Compound; Space group; Case; Functional; Result
TiAu3; Pm-3m, no. 221; -; r2SCAN; energy of formation -0.2 eV per atom
MnNi3S4; P-43m; -1.5% biaxial strain in the (110) plane; HSE06; volume 16 Å³ per atom
Cs6OSe2; P-3m1, no. 164; -; r²SCAN+D3(BJ); static permittivity 13
Ta4Rh4Ga2BiSb; I-4, no. 82; -; PBEsol; lowest optical phonon at the zone centre (negative if imaginary) 94.58 cm⁻¹